Computed values

crystal	space group	system	method	remark	result
MgO	Fm-3m	N on O's site next to N on O's site, in its lowest form at each charge	DD-r2SCAN	not checked against measurements	relaxation volume for q = -1, EF at the VBM 7.1 Å3; defect relaxation volume in charge state -1 at EF = E_CBM -3.2 Å3
CO* → C* + O* on Al/Co-terminated CoAl(110)	-	-	harmonic transition-state theory on RPBE//rev-vdW-DF2	-	log10 of the reverse rate coefficient in s⁻¹ per surface site at 300 °C, for unit coverages of the reacting species 0.2
amorphous 1:1:2 indium-gallium-zinc oxide	-	In atom (bonded to 5 O at 2.07 to 2.19 Å), no defects, quench #8	DFT-r2SCAN	such values missed their lab check, which had only other elements; a learned potential made the glass	C_Q(¹¹⁵In) -174 MHz; asymmetry ηQ of the quadrupole coupling tensor 0.76
Me-amd ligand loss from adsorbed Zn(Me-amd) on Co(0001), with both fragments staying adsorbed	-	Me-amd: N,N'-dimethylacetamidinate	rev-vdW-DF2	this method missed its lab check; the saddle has no imaginary mode on a rigid slab	energy barrier for the surface reaction from the adsorbed initial state 0.01 eV
dissociation of adsorbed CH3OH into adsorbed CH3O and H on Mo(321) with 1.2 preadsorbed ethylbenzene molecules per nm²	-	1.67 nm² cell, PhEt: ethylbenzene	harmonic transition-state theory on optB88-vdW//rev-vdW-DF2	the same calculation in rev-vdW-DF2 missed its lab check on clean surfaces' barriers; any barrier to entering the layer is left out	log10(sr) at 300 °C, with sr the reactive sticking coefficient without blocking by the layer 0.0
GaMe3 adsorbed on a free monolayer of MoSe2	-	adsorbed as the whole molecule, 0.66 per square nanometre	r2SCAN+rVV10	-	shortest bond from adsorbate Ga to surface Se 3.10 Å
Sn:Hf0.5Zr0.5O2 in the non-polar Pbcn phase, 6.25% Sn on cation sites	-	Hf15Zr15Sn2O64 SQS supercell, one configuration, matched to the polar phase's (111) plane at +2% biaxial strain, own lowest-energy orientation	r2SCAN+rVV10	not checked against measurements	smallest of the three pseudocubic lattice parameters 5.020 Å; second-longest pseudocubic lattice parameter 5.187 Å; longest edge of the pseudocubic cell 5.534 Å
non-crystalline In-Zn oxide of metal composition In:Zn = 2:1	-	O atom (bonded to 1 In and 3 Zn; 3.83 Å from the defect) at interstitial H (charge +1; as a hydroxyl; nearest metals Zn at 2.4 Å, In at 2.5 Å, Zn at 2.5 Å, In at 2.9 Å and Zn at 3.1 Å)	DFT-r2SCAN	not checked against measurements; a learned potential made the glass; without the cell's charged background, about 0.2 eV higher per unit of positive charge; with the core hole its sign may differ	O 1s XPS binding energy shift (initial-state approximation) referenced to the mean of all O sites in the defect-free film -0.17 eV; O 1s binding energy shift in the initial-state approximation, relative to the same atom without the defect 0.27 eV
bilayer of a-HfO2 on top of a-In3GaZn2O8	-	In atom (bonded to 5 O at 2.05 to 2.34 Å and 1 F at 2.32 Å; bonded to the added F; 3.3 Å into the amorphous In3GaZn2O8 from the interface) at an O vacancy with added F (charge +1; 2.8 Å into the amorphous In3GaZn2O8 from the interface) in a stack	r2SCAN ΔSCF on HSE06 geometries	atoms' shifts narrowly missed their lab check; one small model of the interface	In 3d core-level shift with respect to the mean binding energy in the interior of a-In3GaZn2O8 without the defect 0.47 eV
RuCl2(CO)3* → RuCl(CO)3* + Cl* step on Al-terminated RuAl(100) at a C2H5 precoverage of 3.7 nm⁻²	-	A = 1.07 nm²	harmonic transition-state theory on optB88-vdW//rev-vdW-DF2	the same calculation in rev-vdW-DF2 missed its lab check on clean surfaces' barriers; the layer rearranges into a higher form than its reference, and a lower one may exist; may be too fast, as any rise to the separated fragments isn't counted	log10 kf(200 °C) in s⁻¹ 6.6; log10 kf(300 °C) in s⁻¹ 7.7; log10 kf(400 °C) in s⁻¹ 8.4; log10(sr) at 300 °C, with sr the reactive sticking coefficient without blocking by the layer 0.0
hexagonal lanthanum(III) oxide	-	Co-on-La substitution, spin state with total moment 3 μB for defect charge -1 and 2 μB for defect charge -2, metastable form of the defect at charge -1	DFT-r2SCAN	it has rearranged away from the named sites; such energies were too low in their lab check	Eem for electron capture at q = -1 (vertical, if radiative) 0.58 eV; vertical absorption energy for exciting an electron from the defect at charge -2 to the conduction band 2.58 eV
gallium(III) arsenide	-	complex formed by a Zn-on-Ga substitution and a Ga-site vacancy, M_tot = 2 μ_B at q = 0, M_tot = 1 μ_B at q = -1	DFT-HSE06	the same atoms are lower as another defect; it has rearranged away from the named sites; one vibration describes it poorly; such barriers missed their lab check, and real ones can be far lower	Eb,p (classical, CC diagram, q = -1 before capture) 0.00 eV; activation barrier for capture of a hole at charge -1, Marcus model 0.00 eV